Relaxed structures from a DFT study of Ni on Ti's site in TiO2 (P42/mnm)

They can include metastable forms, forms that only their symmetry keeps from distorting, and reference structures, such as a clean host or a free molecule. Many lattices were held, and may come from another functional. Learned potentials proposed many of the starting structures, and made any amorphous part.

A supercell with the defect (1 Ni, 96 O and 47 Ti atoms), relaxed in r2SCAN:
144
Lattice="0 9.1924 8.8595 9.1924 0 -8.8595 0 9.1924 -8.8595" pbc="T T T"
O 7.791 7.794 -14.759
Ti 9.153 9.184 -14.804
Ti 6.9 6.885 -13.28
O 8.29 10.088 -13.301
O 7.795 7.793 -11.814
Ti 4.584 9.175 -11.813
O 5.994 10.587 -11.816
O 7.79 12.385 -11.813
Ti 9.175 13.774 -11.812
O 8.299 5.499 -10.338
Ti 6.909 6.91 -10.328
O 5.496 8.294 -10.336
O 3.697 10.089 -10.336
O 8.292 10.086 -10.337
Ti 6.893 11.46 -10.34
O 5.491 12.885 -10.331
O 8.297 14.69 -10.337
O 7.789 3.206 -8.863
Ti 4.593 4.596 -8.855
O 5.998 5.997 -8.861
O 3.197 7.792 -8.864
O 7.797 7.793 -8.853
Ti 4.595 9.201 -8.86
O 5.996 10.588 -8.855
O 3.169 12.358 -8.854
O 7.793 12.387 -8.864
Ti 4.577 13.75 -8.857
Ti 9.179 13.787 -8.861
O 7.847 17.04 -8.855
O 8.313 0.883 -7.435
Ti 6.91 2.313 -7.398
O 5.5 3.702 -7.381
O 3.695 5.505 -7.384
O 8.293 5.494 -7.38
Ti 2.287 6.929 -7.399
Ti 6.881 6.883 -7.374
O 0.875 8.318 -7.432
O 5.492 8.292 -7.382
O 3.689 10.084 -7.384
O 8.299 10.093 -7.38
Ti 2.23 11.425 -7.39
Ti 6.918 11.492 -7.38
O 5.495 12.889 -7.386
O 8.29 14.682 -7.382
Ti 6.877 16.071 -7.372
O 6.01 1.387 -5.919
O 3.197 3.2 -5.912
O 7.804 3.183 -5.911
Ti 4.58 4.61 -5.909
O 1.386 6.012 -5.917
O 5.994 5.998 -5.902
O 3.18 7.808 -5.913
O 7.794 7.795 -5.905
Ti 4.606 9.202 -5.908
Ti 9.188 9.194 -5.88
O 1.39 10.585 -5.896
O 5.999 10.591 -5.906
O 3.187 12.381 -5.92
O 7.796 12.388 -5.902
Ti 4.568 13.767 -5.907
O 5.998 15.189 -5.91
O 3.706 0.903 -4.433
Ti 2.324 2.311 -4.435
Ti 6.88 2.297 -4.436
O 0.908 3.704 -4.432
O 5.493 3.698 -4.431
O 3.696 5.499 -4.428
O 8.291 5.49 -4.432
Ti 2.286 6.907 -4.438
Ti 6.905 6.897 -4.421
O 0.893 8.294 -4.444
O 5.493 8.292 -4.431
O 3.704 10.098 -4.428
O 8.296 10.092 -4.414
Ti 2.316 11.5 -4.434
Ti 6.896 11.489 -4.423
O 0.903 12.894 -4.427
O 5.494 12.888 -4.429
O 3.693 14.686 -4.429
O 8.291 14.681 -4.427
O 5.49 17.478 -4.426
Ti 0.003 4.587 -2.952
O 1.401 5.996 -2.956
O 3.196 7.795 -2.954
O 7.8 7.8 -2.96
Ti 0.015 9.207 -2.971
Ti 4.596 9.183 -2.952
O 1.4 10.592 -2.955
O 3.197 12.392 -2.954
O 3.193 3.191 -2.944
Ti 4.628 4.627 -2.947
O 6.003 6.004 -2.943
O 6.01 10.582 -2.945
O 7.807 12.375 -2.943
Ti 4.608 13.803 -2.947
O 1.385 15.2 -2.946
O 5.996 15.187 -2.948
O 3.178 16.996 -2.942
Ti 2.291 2.292 -1.495
O 0.901 3.698 -1.474
O 3.699 5.49 -1.469
Ti 2.293 6.889 -1.481
Ti 6.936 6.942 -1.454
O 0.899 8.291 -1.479
O 5.5 8.302 -1.475
O 3.699 10.095 -1.479
Ti 2.305 11.504 -1.48
Ti 6.896 11.479 -1.462
O 0.898 12.89 -1.477
O 5.496 12.887 -1.476
O 3.69 14.689 -1.475
Ti 2.275 16.079 -1.462
O 8.309 10.069 -1.424
O 0.872 17.501 -1.424
O 1.338 1.339 -0.005
Ti 0.007 4.613 0
O 1.401 5.997 0.003
O 6.025 6.022 -0.006
O 3.198 7.795 -0.004
Ti 0.008 9.18 0.005
Ti 4.592 9.201 -0.001
Ni 9.186 9.189 0.001
O 1.4 10.589 -0.005
O 5.989 10.599 0.004
O 3.196 12.389 0.003
O 1.397 15.185 0.005
O 0.891 3.689 1.474
O 3.702 5.493 1.469
Ti 2.312 6.912 1.478
O 0.905 8.296 1.482
O 5.491 8.291 1.474
O 3.695 10.089 1.48
Ti 2.281 11.475 1.473
O 0.896 12.887 1.476
Ti 0.013 4.597 2.952
O 1.401 5.995 2.952
O 3.198 7.791 2.959
Ti 4.608 9.189 2.951
O 1.4 10.592 2.958
Ti 0.011 13.793 2.951
Ti 2.283 6.895 4.435
O 0.897 8.294 4.445
O 1.398 10.589 5.898
Ti 0.012 9.207 5.955
